Computed values

crystal, symmetry, functional, result
Ta2S5, C2/c, DFT-r2SCAN, mean distance from Ta to its 6 nearest neighbours 2.492 Å
monoclinic CdTaNbO6, Cm, DFT-r2SCAN, mean distance from Ta to its 6 nearest neighbours 2.019 Å; mean distance from Nb to its 6 nearest neighbours 2.025 Å
monoclinic TaNbMo2Se8, Cm, r2SCAN+D3(BJ), mean distance from Ta to its 6 nearest neighbours 2.572 Å; mean distance from Nb to its 6 nearest neighbours 2.577 Å
TaNbS5, C2, DFT-r2SCAN, mean distance from Ta to its 6 nearest neighbours 2.503 Å; mean distance from Nb to its 6 nearest neighbours 2.512 Å
monoclinic Ta2Nb2N5, Cm, DFT-r2SCAN, mean distance from Ta to its 6 nearest neighbours 2.145 Å; mean distance from Nb to its 6 nearest neighbours 2.179 Å
Ta2Mo2S7Se, Cm, r2SCAN+D3(BJ), mean distance from Ta to its 6 nearest neighbours 2.457 Å
orthorhombic Sc8TaSbS4, Amm2, DFT-r2SCAN, mean distance from Ta to its 6 nearest neighbours 2.917 Å
Ta2MoWSe8, Pm, r2SCAN+D3(BJ), mean distance from Ta to its 6 nearest neighbours 2.576 Å
orthorhombic Li6TaBiO8, Fmm2, DFT-HSE06, mean distance from Ta to its 6 nearest neighbours 2.023 Å
triclinic Hf2Nb2Ta3TiC8, P1, DFT-r2SCAN, mean distance from Ta to its 6 nearest neighbours 2.227 Å
M'-LuTaO4, P2/c, DFT-r2SCAN, mean distance from Ta to its 6 nearest neighbours 2.020 Å
orthorhombic TaNb3S8, Immm, DFT-r2SCAN, mean distance from Ta to its 6 nearest neighbours 2.445 Å